DFT results

crystal; symmetry; system; functional; remark; result
Al3PAsSb; Cm, monoclinic; -; PET-OMAD-S (machine-learned potential); -; "lowest zone-centre optic mode frequency (negative when imaginary) 75.75 cm^-1; directionally averaged lattice thermal conductivity κL at room temperature 26.80 W/(m·K); isotropic average of the lattice thermal conductivity tensor at room temperature in the absence of isotopic disorder 27.15 W/(m·K)"
Rh2Sb; Fm-3m; -; HSE06; -; formation energy -0.6 eV per atom
Mo3Ni2; C2/m, monoclinic; -; r2SCAN; -; formation energy 0.0 eV per atom
Mn3Pt2; P4/mmm, tetragonal; -2% uniaxial strain along [100]; PET-OMat-S (machine-learned potential); "not the ground state; without LO-TO splitting"; highest Γ-point phonon frequency 243 cm^-1
Ga3AlBP5; R3m, rhombohedral; -; GFN1-xTB (tight binding); without LO-TO splitting; highest Γ-point phonon frequency 650 cm^-1
MnCo2Sn; Fm-3m, cubic; -; r2SCAN; without LO-TO splitting; highest Γ-point phonon frequency 249 cm^-1
AlGa3CO4; Cc, monoclinic; -; r2SCAN+D4; -; mh* (harmonic average over directions) 1.089 m0
ordered SnS1.5Te0.5; P-3m1, trigonal; +1% biaxial strain in the (0001) plane, other dimensions held; SevenNet-0+D3(BJ) (machine-learned potential); -; lowest zone-centre optic mode frequency (negative when imaginary) 42.53 cm^-1
WMnNiAl; F-43m; +1.5% shear strain between [001] and [110]; PBEsol; without LO-TO splitting; highest Γ-point phonon frequency 339 cm^-1
WC-type ZrSe; P-6m2, hexagonal; -; HISS; -; theoretical Eg 0.0 eV
MgZn2S2Se; P3m1, trigonal; -; M11-L; -; mh* (harmonic average over directions) 0.469 m0
MgNiP; P4/nmm, tetragonal; -; SCAN; -; average volume per atom 14 Å³/atom
InAl3AsSb3; Amm2, orthorhombic; -; PBEsol+SOC; -; theoretical Eg 0.2 eV
Ba2NiAuAs2; P-6m2, hexagonal; -; HSE06; -; near-Fermi-level density of states (DOS, window half-width ≈ 0.2 eV) 0.219 states/eV per atom
Cd3Zn2SSe4; R3m, rhombohedral; -; HSE06; -; average electron effective mass 0.13 m0
K2ZnO2; Ibam, orthorhombic; -; LAK; -; theoretical minimum vertical band gap 2.677 eV